Simulation summary

Within r2SCAN+rVV10, a substitutional copper impurity at the magnesium site in magnesium zinc selenide (MgZnSe<sub>2</sub>) in P-4m2, No. 115 (an ordered alloy) is found to have a net atomic charge of Cu from Bader analysis, defect charge state +1 of 0.60 e, a net atomic charge of Cu from Bader analysis, defect charge state 0 of 0.58 e and a net atomic charge of Cu from Bader analysis, defect charge state -1 of 0.40 e.

A top Cu atom (originally bonded to 4 Cl) carrying 1 tfac (the surface has 1 Cl fewer; tfac = trifluoroacetylacetonate) on (001) CuCl<sub>2</sub> surface (1.67 nm² cell) was studied in r2SCAN+rVV10 (remark: a lower magnetic state may exist), where its Bader partial charge on the copper atom equals 1.12 e, its total net charge on the ligands (Bader) equals -0.54 e, its outward displacement Δz of the copper atom equals 1.76 Å, its shortest Cu-surface bond distance, d<sub>min</sub> equals 2.26 Å and its number of unbroken bonds between the Cu atom and the surface equals 3.